Simulation summary

C₂SiTi (P3m1), Nb on the Ti site (site 2 of 3), 1/9 substitution / LDA (remark: doubtful: it includes the strain energy of another functional's geometry) / substitution energy E_sub: 1.09 eV
F₃Lu (P3̄c1), neutral F monovacancy (next to 6 F and 3 Lu), 24 atoms per supercell / revPBE+D3(BJ) / M_tot per cell: 1 Bohr magnetons / max. atomic spin moment ms: 0.257 Bohr magnetons
Hf2ZrSe6 (C2/m), sheet, 2 layers / vdW-DF-cx / conduction band minimum below the vacuum level: 5.24 eV
C₅Ta₃Ti₂ (C2/m), neutral Ta monovacancy (site 1 of 2), 30 atoms per supercell / optB88-vdW / density of states within about 0.4 eV of the Fermi energy: 0.250 states/eV per atom